Calculated properties

wurtzite AlN alloyed with B at 16.7% of the cation sites, -3% biaxially strained (0001) film, disorder represented by a single Al40B8N48 SQS, concerted polarization flip through the flat-layered hexagonal structure / r2SCAN+rVV10 / volume per cation site (at the transition state) 19.30 Å³ / c/a ratio (at the transition state) 1.776 / calculated band gap (at the transition state) 3.64 eV
wurtzite GaN with 16.7% Ca and 16.7% Hf on the cation sublattice, (0001)-oriented film at +2% biaxial strain, single Ga32Ca8Hf8N48 special quasirandom structure / r2SCAN+rVV10 / volume per cation site 26.14 Å³ / c/a ratio 1.516 / mean internal parameter u 0.3948 / mean in-plane stress (positive if tensile) 4.9 GPa
polar orthorhombic (Pca21) HfO2 with Ce on 6.25% of the cation sites, (111) film at -2% biaxial strain, one quasi-random Hf30Ce2O64 cell, lowest unconstrained path found for polarization reversal in 32 formula units / r2SCAN+rVV10 / volume per cation site (at the transition state) 33.04 Å³ / calculated band gap (at the transition state) 2.52 eV
wurtzite GaN alloyed with Y at 33.3% of the cation sites, (0001)-oriented film at +3% biaxial strain, single Ga32Y16N48 special quasirandom structure / r2SCAN+rVV10 / volume per cation site 27.21 Å³ / c/a ratio 1.466 / mean internal parameter u 0.4051 / mean in-plane stress (positive if tensile) 6.8 GPa
lanthanum-doped tetragonal Hf0.5Zr0.5O2 (space group P42/nmc) with La on 12.5% of its cation sites and compensating vacancies on 3.12% of its O sites, Hf14Zr14La4O62 SQS supercell, one configuration, matched to the polar phase's (001) plane at 0% biaxial strain, own lowest-energy orientation / r2SCAN+rVV10 (remark: the tetragonal cell is distorted, and is tetragonal only on average) / volume per cation site 34.81 Å³ / mean in-plane stress (positive if tensile) 1.9 GPa
zinc blende Al0.67Sc0.33N with Ge on 18.8% of the cation sites and compensating vacancies on 6.25% of the cation sites, stress-free, one quasi-random Al20Sc16Ge9N48 cell / r2SCAN+rVV10 / volume per cation site 23.54 Å³
wurtzite GaN with 41.7% Sc on the cation sublattice, the Sc atoms occupying only every other basal plane, Ga28Sc20N48 supercell, zero stress / r2SCAN+rVV10 / volume per cation site 25.08 Å³ / c/a ratio 1.574 / mean internal parameter u 0.3863
hexagonal wurtzite AlN having Zn on 6.25% of its cation sites and compensating vacancies on 2.08% of its N sites, no applied stress, one SQS realization with cell contents Al45Zn3N47 / r2SCAN+rVV10 / volume per cation site 21.07 Å³ / c/a ratio 1.600 / mean internal parameter u 0.3844
wurtzite Al0.83Sc0.17N alloyed with Gd at 4.17% of the cation sites, unstressed, one Al38Sc8Gd2N48 SQS, uniform polarity inversion across the flat-layer hexagonal state / r2SCAN+rVV10 (remark: 4f levels left out) / volume per cation site (at the transition state) 21.32 Å³ / c/a ratio (at the transition state) 1.266 / calculated band gap (at the transition state) 2.44 eV
polar Pca2₁ phase of Hf0.5Zr0.5O2 with 3.12 cat.% La and 3.12 cat.% Ta, no applied stress, one SQS realization with cell contents Hf15Zr15LaTaO64 / r2SCAN+rVV10 / volume per cation site 33.81 Å³ / mean polar displacement of the anions from their fluorite sites 0.285 Å
Sn-alloyed polar Pca2₁ HfO2 with Sn on 3.12% of cation sites, no applied stress, one SQS realization with cell contents Hf31SnO64 / r2SCAN+rVV10 / volume per cation site 33.11 Å³ / mean polar displacement of the anions from their fluorite sites 0.284 Å
polar orthorhombic (Pca21) ZrO2 with 6.25% Ge on the cation sites, the dopants filling adjacent cation planes in turn, normal to the b axis, unstressed, Zr30Ge2O64 simulation cell, uniform polarization switching through a tetragonal intermediate structure / r2SCAN+rVV10 / volume per cation site (at the transition state) 33.91 Å³ / calculated band gap (at the transition state) 4.48 eV
rocksalt (RS) Al0.75Sc0.25N supercell with substitutional doping of 4.17 Zn per 100 cations and 4.17 O per 100 anions, no applied stress, one SQS realization with cell contents Al34Sc12Zn2N46O2 / r2SCAN+rVV10 / volume per cation site 18.27 Å³
Al/Ta co-doped tetragonal ZrO2 (P42/nmc) with 6.25% Al and 6.25% Ta on the cation sites, Zr28Al2Ta2O64 SQS supercell, one configuration, matched to the polar phase's (001) plane at 0% biaxial strain, own lowest-energy orientation / r2SCAN+rVV10 (remark: the tetragonal cell is distorted, and is tetragonal only on average) / volume per cation site 33.50 Å³ / mean in-plane stress (positive if tensile) -0.7 GPa
vacancy-compensated Mg-doped Pca2₁ HfO2, Mg on 3.12% of cation sites and vacancies on 1.56% of O sites, (111)-oriented film at 0% biaxial strain, single Hf31MgO63 special quasirandom structure / r2SCAN+rVV10 / volume per cation site 33.14 Å³ / mean polar displacement of the anions from their fluorite sites 0.274 Å / mean in-plane stress (positive if tensile) 0.4 GPa
non-polar orthorhombic (Pbcn) HfO2 with Si on 12.5% of the cation sites, with the dopants filling adjacent cation planes in turn, normal to the polar phase's a axis, Hf28Si4O64 supercell, zero stress / r2SCAN+rVV10 / volume per cation site 34.64 Å³
hexagonal wurtzite GaN containing scandium on 50% of cation sites, arranged as whole columns along [0001], Ga24Sc24N48 supercell, zero stress / r2SCAN+rVV10 / volume per cation site 25.33 Å³ / c/a ratio 1.519 / mean internal parameter u 0.3967
vacancy-compensated Bi-doped Pca2₁ Hf0.5Zr0.5O2, Bi on 18.8% of cation sites and vacancies on 4.69% of O sites, no applied stress, one SQS realization with cell contents Hf13Zr13Bi6O61 / r2SCAN+rVV10 / volume per cation site 35.02 Å³ / mean polar displacement of the anions from their fluorite sites 0.284 Å
polar orthorhombic HfO2 (space group Pca2₁), (101) thin film, +2% biaxial misfit strain, collective polarization reversal with O²⁻ moving across the cation layers, via space group Pbcm / r2SCAN+rVV10 / volume per cation site (at the transition state) 33.41 Å³ / calculated band gap (at the transition state) 4.74 eV
wurtzite GaN alloyed with In at 33.3% of the cation sites, (0001)-oriented film at -1% biaxial strain, single Ga32In16N48 special quasirandom structure / r2SCAN+rVV10 / volume per cation site 24.80 Å³ / c/a ratio 1.650 / mean internal parameter u 0.3745 / mean in-plane stress (positive if tensile) -3.8 GPa
wurtzite GaN alloyed with Y at 16.7% of the cation sites, (0001)-oriented film at +1% biaxial strain, single Ga40Y8N48 special quasirandom structure / r2SCAN+rVV10 / volume per cation site 24.80 Å³ / c/a ratio 1.569 / mean internal parameter u 0.3859 / mean in-plane stress (positive if tensile) 3.2 GPa
wurtzite ZnO alloyed with Mg at 25% of the cation sites, no applied stress, one SQS realization with cell contents Zn36Mg12O48 / r2SCAN+rVV10 / volume per cation site 23.42 Å³ / c/a ratio 1.598 / mean internal parameter u 0.3821
vacancy-compensated Gd-doped Pca2₁ Hf0.5Zr0.5O2, Gd on 6.25% of cation sites and vacancies on 1.56% of O sites, (001) layer under equibiaxial strain of +1%, one Hf15Zr15Gd2O63 special quasi-random cell, domain-wall-free polarization reversal through the tetragonal phase / r2SCAN+rVV10 (remark: the tetragonal structure is no minimum here, so the path may pass by others; 4f levels left out) / volume per cation site (at the transition state) 34.44 Å³ / calculated band gap (at the transition state) 4.05 eV
wurtzite Zn0.67Mg0.33O with Ge on 2.08% of the cation sites and compensating vacancies on 2.08% of the cation sites, stress-free, one quasi-random Zn30Mg16GeO48 cell, lowest unconstrained path found for polarization reversal in 48 formula units / r2SCAN+rVV10 / volume per cation site (at the transition state) 22.55 Å³ / c/a ratio (at the transition state) 1.347 / calculated band gap (at the transition state) 1.89 eV